First-principles data

PbCuTe2 (space group P4/nmm) by DFT (r2SCAN) -> mean density of states in a window of roughly ±0.4 eV centred on EF 0.217 states/eV per atom
SnGe3S4Se2Te2 (space group Cm) by DFT (LDA) -> mean density of states in a window of roughly ±0.4 eV centred on EF 0.240 states/eV per atom
SrLa5Au6 (space group Cmmm) by HISS -> mean density of states in a window of roughly ±0.4 eV centred on EF 0.602 states/eV per atom
Ba5Ag2Sn (space group Fmmm), neutral Sn vacancy, 32-atom cell by DFT (LDA) -> mean density of states in a window of roughly ±0.4 eV centred on EF 0.873 states/eV per atom
ordered WVS3.5Se0.5 (space group P1), Ta substitutional on vanadium (Ta_V) (site 1 of 2), 1-in-4 replacement by rVV10 -> mean density of states in a window of roughly ±0.4 eV centred on EF 0.269 states/eV per atom, spin polarisation near the Fermi level -33.73 %, net μ_spin per cell 3.396 Bohr magnetons, maximum local spin moment 0.894 Bohr magnetons
HfTiS2Se2 (space group Pm), neutral S vacancy (next to 1 Hf and 2 Ti), 24-atom cell by r²SCAN+D3(BJ) -> mean density of states in a window of roughly ±0.4 eV centred on EF 0.406 states/eV per atom
hafnium niobium nickel silicide (HfNbNi2Si4) (space group P4mm) by HSE03 -> mean density of states in a window of roughly ±0.4 eV centred on EF 0.261 states/eV per atom, spin polarisation near the Fermi level 1.69 %
Ag3TeS3 (space group P21/m) by r²SCAN+SOC -> mean density of states in a window of roughly ±0.4 eV centred on EF 0.221 states/eV per atom
LaAl3Si (space group I4mm), neutral Al-on-Si antisite, 25-atom cell by r²SCAN+rVV10 -> mean density of states in a window of roughly ±0.4 eV centred on EF 0.416 states/eV per atom
HfSnTe4 (space group P3m1), In substituting for Sn, 1 in 4 by rev-vdW-DF2 -> mean density of states in a window of roughly ±0.4 eV centred on EF 0.429 states/eV per atom
calcium niobium oxide (Ca2Nb3O8) (space group C2/m), neutral vacant O site (VO) (next to 2 Nb), 26-atom simulation cell by DFT (r2SCAN) -> mean density of states in a window of roughly ±0.4 eV centred on EF 0.215 states/eV per atom
TiNbWAl5 (space group P4/mmm) by DFT-PBEsol -> mean density of states in a window of roughly ±0.4 eV centred on EF 0.584 states/eV per atom
NbW2Mo5 intermetallic (space group I4/mmm), neutral vacant Mo site (VMo) (next to 8 Mo), 32-atom simulation cell by DFT-PBEsol -> mean density of states in a window of roughly ±0.4 eV centred on EF 0.605 states/eV per atom
Ta6W5Mo intermetallic (space group Immm) by DFT-PBEsol -> mean density of states in a window of roughly ±0.4 eV centred on EF 0.747 states/eV per atom, G_VRH 83.82 GPa, VRH Young's modulus 227.2 GPa, Poisson's ratio from the Hill-averaged bulk and shear moduli 0.355, polycrystalline P-wave velocity 4.598 km/s, shear sound speed (polycrystalline) 2.180 km/s
La2Zn2In3 intermetallic (space group P21/m), Au substitutional on Zn (AuZn), 1-in-8 replacement by DFT-PBEsol -> mean density of states in a window of roughly ±0.4 eV centred on EF 0.562 states/eV per atom
SrCuAl2 (space group R-3m) by HISS -> mean density of states in a window of roughly ±0.4 eV centred on EF 0.442 states/eV per atom
Ti5Rh4Pd intermetallic (space group P4/mmm), Sc substitutional on Ti (ScTi) (site 1 of 3), 1-in-20 replacement by DFT (r2SCAN) -> mean density of states in a window of roughly ±0.4 eV centred on EF 1.069 states/eV per atom
V9Te2Se6 (space group P1) by DFT (r2SCAN) -> mean density of states in a window of roughly ±0.4 eV centred on EF 0.616 states/eV per atom
LaAg8Zn4 intermetallic (space group C2/m), neutral C at an interstitial site (C_i), 26-atom simulation cell by hybrid DFT (HSE06) -> mean density of states in a window of roughly ±0.4 eV centred on EF 0.300 states/eV per atom
PdNiIn4 (space group Fmmm), neutral In interstitial, 24-atom cell by DFT-PBEsol -> mean density of states in a window of roughly ±0.4 eV centred on EF 0.425 states/eV per atom
YScAgCu (space group P4mm), neutral Y-on-Sc antisite, 32-atom cell by SG4 -> mean density of states in a window of roughly ±0.4 eV centred on EF 0.828 states/eV per atom
Nb5W2 intermetallic (space group I4/mmm) by hybrid DFT (HSE06) -> mean density of states in a window of roughly ±0.4 eV centred on EF 0.852 states/eV per atom
Mg4Au2Zn (space group R-3m), neutral Au vacancy, 28-atom cell by hybrid DFT (HSE06) -> mean density of states in a window of roughly ±0.4 eV centred on EF 0.287 states/eV per atom
CuCr2Te4 (space group I41/amd), Fe substituting for Cu, 1 in 4 by hybrid DFT (HSE06) (remark: doubtful) -> mean density of states in a window of roughly ±0.4 eV centred on EF 0.224 states/eV per atom, spin polarisation near the Fermi level 23.03 %, net μ_spin per cell 26.16 Bohr magnetons